DFT results

| Formula | Symmetry | Theory | Result |
|---|---|---|---|
| CsLuGeS3 | #11 | r2SCAN+rVV10 | cell volume per atom 28 Å^3/atom |
| intermetallic Sc4Ni2Rh | #166 | DFT-r2SCAN | cell volume per atom 18 Å^3/atom |
| Li6CrCl8 (lithium chromium chloride) | #139 | r2SCAN+U | minimum Cr–Cl interatomic distance 2.42 Å; minimum Li–Cl interatomic distance 2.54 Å |
| intermetallic La8CoIrAu2 | #10 | DFT-r2SCAN | mean Bader basin volume V_Bader of La 29.3 Å3; mean Bader basin volume V_Bader of Co 28.4 Å3; mean Bader basin volume V_Bader of Ir 36.5 Å3; mean Bader basin volume V_Bader of Au 40.7 Å3 |
| SrLaPd2Sb2 (strontium lanthanum palladium antimonide) | #164 | r2SCAN+rVV10 | calculated band gap 0.0 eV |
| CaPuN2 | R-3m | DFT-r2SCAN | mean Bader basin volume V_Bader of Ca 12.4 Å3; mean Bader basin volume V_Bader of Pu 16.8 Å3; mean Bader basin volume V_Bader of N 15.6 Å3 |
| Gd6Mg23C (gadolinium magnesium carbide) | #225 | DFT-r2SCAN | ⟨q_Bader⟩(Gd) 1.16 e; ⟨q_Bader⟩(C) -2.26 e |
| Ti5Ru4Cu | P4/mmm | DFT-r2SCAN | real permittivity ε′ at 633 nm 18; imaginary part of the relative permittivity at 633 nm 32 |